Simulation summary

Compound, Case, Theory, Remark, Einstein wavenumber ν̃_E in the stiffest direction with the remaining atoms held fixed [cm^-1], Single-atom vibrational frequency along the axis of intermediate stiffness with all other atoms frozen [cm^-1], Single-atom vibrational frequency in the softest direction with all other atoms frozen [cm^-1]
beta-SiC, "Siᵢ defect, 3C polytype, charge 0, C2v symmetry, atom: the defect's Si, with 3 C and 4 Si as neighbours", r²SCAN, -, 641, 463, 348
cuprite Cu₂O, "Hᵢ–Zn_Cu, charge 0, C1 but nearly Cs symmetry, atom: the defect's H, with 1 Zn and 3 Cu as neighbours", r²SCAN, the structure may be metastable in r2SCAN, 1564, 723, 444